Q: What does GGA-PBEsol give for Pb2SnTiO6 in P4mm?
A: The CBM effective mass is 0.44 m_0.

Q: What does GFN1-xTB (tight binding) give for an isolated sheet of WMoS2Se2 (+2.25% biaxial strain in its plane)?
A: The CBM effective mass is 0.47 m_0.

Task: estimate the RPBE+D3 result for Bi5AsSe3Te3 in P3m1 (remark: doubtful: the gap is so narrow that the bands may be inverted).
Answer: CBM effective mass 0.27 m_0

Task: estimate the PBE+D3(BJ) result for Cs2HgTe2 in Pbam.
Answer: CBM effective mass 0.38 m_0

Experiment gives ZnO (hexagonal, P63mc) an electron mass of 0.27 m_e (300 K).
Q: What does GGA-PBE give for ZnO in P6_3mc?
A: The CBM effective mass is 0.13 m_0.

Task: estimate the LDA result for GeSn2N4 in P2_1/m (+1.8% shear strain between [100] and [010]).
Answer: CBM effective mass 0.13 m_0

Task: estimate the GGA-PBE result for Mg5ZnO6 in C2/m (+2% biaxial strain in the (001) plane).
Answer: CBM effective mass 0.31 m_0

Task: estimate the GFN1-xTB (tight binding) result for an isolated sheet of W2SSe3.
Answer: CBM effective mass 0.46 m_0